Calculated properties

[r2SCAN ΔSCF on r2SCAN+rVV10 geometries] bare Cu(111) surface, surface Cu atom (bonded to H and 9 Cu, and to Si of the adsorbate; 0.1 Å above the adsorbate-free surface's top heavy atom; one of 2 alike) beside intact adsorbed SiH3Cl, at a coverage of 1.14/nm² (remark: its lab check passed, but had no case like this; at best metastable, as a reacted form is lower): core-level Cu 2p3/2 binding energy (from the Fermi level, calibrated to one measured line) = 933.42 eV, core-level Cu 2p3/2 binding-energy shift (relative to the substrate's own line) = 0.62 eV, initial-state part of the Cu 2p3/2 shift (relative to the substrate's own line) = 0.87 eV, final-state (screening) part of the Cu 2p3/2 shift (relative to the substrate's own line) = -0.25 eV